First-principles data

| crystal | space group | system | theory | remark | result |
|---|---|---|---|---|---|
| bare Ru(0001) | - | C atom (bonded to 2 H, N and C) of intact adsorbed BuNH2, coverage 0.99 per nm² | PBEsol ΔSCF on r2SCAN+rVV10 geometries | not checked against measurements | core-level C 1s binding-energy shift (relative to C bonded to 2 H, N and C in gaseous BuNH2, after adding the adsorbate-free surface's work function) -0.32 eV |
| free-standing rutile (P42/mnm) TiO₂(100) slab with 6 cation layers | - | double-sided adsorption, 1 H₂O per side per (2×2) cell of 54 Å² | r2SCAN on r2SCAN+rVV10 geometries | the same calculation in r2SCAN+rVV10 missed its lab check | E_surf (mean of both faces, relative to the crystal and free H2O at 0 K) 0.6 J/m2; reaction energy per H₂O taken up by the bare film (negative if exothermic) -1.155 eV |
| β-Si₃N₄ | - | Y-on-Si substitution, spin-polarized, total moment 2 μB at charge state +1 and 1 μB at charge state 0 | HISS | it has rearranged away from the named sites; such values missed their lab check | luminescence band width at 0 K for capture of an electron by the defect with charge +1 0.68 eV |
| the gas-phase dissociative ionization e⁻ + TaCl4(NC4H8) → TaCl4⁺ + NC4H8 + 2 e⁻ | - | ligand: pyrrolidino | PBE0-D3(BJ)//ωB97X-D3(BJ) | not checked against measurements | thermochemical threshold Eth(0 K) 10.38 eV |
| indium gallium zinc oxide InGaZnO₄ | P2/m | interstitial O paired with a Si-on-Ga substitution, Ga and Zn ordered in rows, charge -1, C1 symmetry, local vibrational mode: the highest of 4 | PBEsol at r2SCAN's lattice | its lab check passed, but had no case like this | ν_harm 890 cm^-1 |
| atomic Cl adsorbed on Si-terminated tetragonal MoSi2(112) precovered with 3.2 CH per nm² | - | 1.24 nm² cell | rev-vdW-DF2 | - | Bader charge on the adsorbate (net) -0.74 e; Δφ on adsorption 0.27 eV; highest unscaled harmonic adsorbate frequency ω_max 303 cm^-1 |
| gaseous TiH2Cl2 | - | name: dichlorodihydridotitanium | ωB97M-V//ωB97X-D3(BJ) | - | energy change on relaxation and rearrangement of the cation after vertical ionization -4.00 eV; ΔE for anion relaxation from the neutral equilibrium structure -0.37 eV |
| Mo | Im-3m | Nb_Mo at the unstable stacking fault along the 1/2[1-11] slip path on (110) | PBEsol on r2SCAN geometries | not checked against measurements | ΔE_seg (site adjacent to the fault plane, nearest position, negative = segregation favored) -0.005 eV |